Computed values

* α-cristobalite SiO2(101) slab bearing 4.9 fluorine atoms per square nanometer, one impact of a neutral 25 eV Ar atom, incident along the normal, aimed at a point 0.1 Å from the highest Si atom, on a line that passes 0.72 Å from F 1.3 Å above the top and 0.10 Å from Si 0.1 Å below the top, slab at 0 K: r2SCAN molecular dynamics (remark: not checked against measurements; one trajectory, not a mean) exit energy of the reflected Ar 1.83 eV, fraction of incident energy retained by the reflected Ar 7.3 %, final polar angle of the scattered Ar atom relative to the surface normal 58 deg, total scattering angle of reflected Ar with respect to the incident beam direction 122 deg